Calculated properties

SevenNet-l3i5 (machine-learned potential) run on GaInN2 (space group Cm, no. 8), [001] axis strained uniaxially by -1% finished: total energy per atom referenced to zero strain = 0.715 meV atom⁻¹, uniaxial stress σ (positive in tension) = -1.645 GPa
SevenNet-0 (machine-learned potential) run on Al4CdCuO8 (space group F-43m, no. 216), biaxial ε∥ = +2%, (001) plane finished: total energy per atom referenced to zero strain = 3.635 meV atom⁻¹, average in-plane normal stress (+ tensile, − compressive) = 2.824 GPa
PET-MAD-S 1.6 (machine-learned potential) run on N6SnTi5 (space group C2/m, no. 12), biaxial ε∥ = +4.5%, (001) plane finished: total energy per atom referenced to zero strain = 59.85 meV atom⁻¹, average in-plane normal stress (+ tensile, − compressive) = 20.07 GPa
PBE run on Sc5AlN6 (space group C2/m), +1% uniaxial strain along [100] finished: total energy per atom referenced to zero strain = 1.263 meV atom⁻¹, uniaxial stress σ (positive in tension) = 3.872 GPa
MACE-MPA-0 (machine-learned potential) run on CsO8P2Sb (space group P-3, no. 147), uniaxial ε_[0001] = +1.6%, ε⊥ = 0 finished: total energy per atom referenced to zero strain = 0.638 meV atom⁻¹, uniaxial stress σ (positive in tension) = 0.781 GPa
MACE-MPA-0 (machine-learned potential) run on ZrSiC2 (space group P63mc), -1.5% uniaxial strain along [0001] finished: total energy per atom referenced to zero strain = 1.895 meV atom⁻¹, uniaxial stress σ (positive in tension) = -3.064 GPa
PET-OMAD-S (machine-learned potential) run on Hg2SSe (space group Cm, no. 8), biaxial ε∥ = +0.8%, (010) plane finished: total energy per atom referenced to zero strain = 0.804 meV atom⁻¹, average in-plane normal stress (+ tensile, − compressive) = 0.580 GPa
PBE run on Ag2TaNbO6 (space group R3), +1% biaxial strain in the (11-20) plane finished: total energy per atom referenced to zero strain = 1.317 meV atom⁻¹, average in-plane normal stress (+ tensile, − compressive) = 1.887 GPa
PET-OMat-S (machine-learned potential) run on AlAs2In3P2 (space group Pmm2, no. 25), biaxial ε∥ = -1.5%, (001) plane finished: total energy per atom referenced to zero strain = 3.218 meV atom⁻¹, average in-plane normal stress (+ tensile, − compressive) = -1.318 GPa
PBE+D3(BJ) run on GeO8SiSn2 (space group Cmm2, no. 35), [001] axis strained uniaxially by -4.5% finished: total energy per atom referenced to zero strain = 27.44 meV atom⁻¹, uniaxial stress σ (positive in tension) = -19.03 GPa
SevenNet-l3i5 (machine-learned potential) run on CdMnO2 (space group R-3m, no. 166), biaxial ε∥ = +1.2%, (0001) plane finished: total energy per atom referenced to zero strain = 1.987 meV atom⁻¹, average in-plane normal stress (+ tensile, − compressive) = 2.119 GPa
PBE run on wurtzite lithium chloride, [0001] axis strained uniaxially by +0.8% finished: total energy per atom referenced to zero strain = 0.089 meV atom⁻¹, uniaxial stress σ (positive in tension) = 0.226 GPa
MACE-MPA-0 (machine-learned potential) run on AsNb2P (space group Pc, no. 7), biaxial ε∥ = -3%, (001) plane finished: total energy per atom referenced to zero strain = 37.56 meV atom⁻¹, average in-plane normal stress (+ tensile, − compressive) = -12.62 GPa
PBEsol run on Cu5In3O4 (space group Cm, no. 8), -3% equibiaxial strain in (010), other strain components zero finished: total energy per atom referenced to zero strain = 16.58 meV atom⁻¹, average in-plane normal stress (+ tensile, − compressive) = -5.699 GPa
PBE run on Li6MoO8Si (space group Pm, no. 6), biaxial ε∥ = +1.5%, (001) plane finished: total energy per atom referenced to zero strain = 1.475 meV atom⁻¹, average in-plane normal stress (+ tensile, − compressive) = 1.754 GPa
PET-OMat-S (machine-learned potential) run on TiSiO4 (titanium orthosilicate) (space group Cmmm, no. 65), biaxial ε∥ = -1.6%, (010) plane finished: total energy per atom referenced to zero strain = 11.49 meV atom⁻¹, average in-plane normal stress (+ tensile, − compressive) = -12.72 GPa